HSE06 run on extra O atom at an interstitial site near the amorphous HfO2/amorphous InGaZn4O7 interface, 4.0 Å into the amorphous InGaZn4O7 from interface 2, bonded to 1 O at charge +2, bonded to 4 Zn at charge -2 (remark: one site in one model; not converged with the cell's size; this method missed its lab check; includes rebonding) finished: vertical defect level above the valence band edge of amorphous InGaZn4O7, charge state +2 to +1 = 2.75 eV, E_relax after vertical transition (+2 → +1) = 1.65 eV, offset ΔQ of the potential energy minima in the configuration coordinate diagram, +2/+1 = 9.9 amu^½ Å